Calculated properties

Compound & Space group & Functional & Density [g/cm³] & Nearest-neighbor distance averaged over all atoms [Å] & Average distance from Pb to its 4 nearest neighbors [Å] & Average distance from Ca to its 4 nearest neighbors [Å] \\
\hline
CaPbMoO5 & Imm2 & r2SCAN+rVV10 & 5.069 & 1.962 & 2.351 & 2.304 \\